First-principles data

Calculations on the cesium mercury phosphide CsHg2P (I4_1/amd, #141) with MACE-MPA-0 (machine-learned potential) (remark: doubtful: it relaxed to a cell whose proportions differ from the given one's by over 8%) yield a mean atomic volume of 47.4 Å3/atom.